Hf<sub>2</sub>YN<sub>3</sub> (P-3m1, No. 164), -2% strain applied along the [0001] axis; SevenNet-0 (machine-learned potential); wavenumber of the lowest-lying optical phonon at the Brillouin zone centre (negative if imaginary): 81.99 cm⁻¹